Simulation summary

Crystal  System  Method  Remark  ΔE$_{B}$(O 1s, initial state) with respect to the pristine-film O average [eV]  O 1s binding energy shift in the initial-state approximation, relative to the same atom without the defect [eV]
amorphous InGaZnO$_{4}$  O atom (bonded to 2 In and 2 Zn; 3.34 Å from the defect) at an O vacancy (charge +2; the missing O was bonded to 1 In, 1 Ga and 1 Zn; nearest metals In at 1.7 Å, Zn at 2.1 Å, Zn at 3.0 Å, Ga at 3.1 Å and Ga at 3.4 Å)  r2SCAN  not checked against measurements; a learned potential made the glass; includes a lasting rearrangement of the glass; without the cell's charged background, about 0.2 eV higher per unit of positive charge; with the core hole its sign may differ  0.61  0.17